Simulation summary

We ran optPBE-vdW on a Sb atom occupying a Si lattice site in Ni₂ZrSi₂ (I4/mmm, #139) (1/10 substitution) and found that its near-Fermi-level density of states (DOS, window half-width ≈ 0.4 eV) is 0.587 states/eV per atom.

We ran DFT-HSE06 on TaTi₂ZrN₄ (P2/m, #10) and found that its near-Fermi-level density of states (DOS, window half-width ≈ 0.4 eV) is 0.322 states/eV per atom.